DFT results

According to HISS, a Ga vacancy near the interface of Si3N4 on the polar faces of Al0.25Ga0.75N (0.7 Å into the Al0.25Ga0.75N from interface 1, the metal face, (0001), of Al0.25Ga0.75N against Si3N4, at a site bonded to 4 N) (remark: one site in one model; shallow levels aren't counted; includes a wider rearrangement of the stack) has a stable charge with the Fermi level at the VBM of Al0.25Ga0.75N of 4 e and a stable charge with the Fermi level at the CBM of Al0.25Ga0.75N of -3 e. At the HSE06 level, the Ga_Al defect near the Al2O3-on-Al0.25Ga0.75N(0001) interface (1.2 Å inside the a-Al2O3 layer, measured from interface 2 with the N-face (000-1) of Al0.25Ga0.75N, site bonded to 1 N atoms and 4 O atoms) (remark: one site in one model; shallow levels aren't counted) shows a stable charge with the Fermi level at the VBM of Al0.25Ga0.75N of 1 e and a stable charge with the Fermi level at the CBM of Al0.25Ga0.75N of 0.00 e. At the r2SCAN level, Al_Si near the SiO2/Al0.25Ga0.75N heterointerface on the polar faces (5.9 Å on the a-SiO2 side of interface 1, Al0.25Ga0.75N(0001) metal face, site bonded to 4 O atoms) (remark: one site in one model; shallow levels aren't counted) shows a stable charge with the Fermi level at the VBM of Al0.25Ga0.75N of 0.00 e and a stable charge with the Fermi level at the CBM of Al0.25Ga0.75N of -1 e.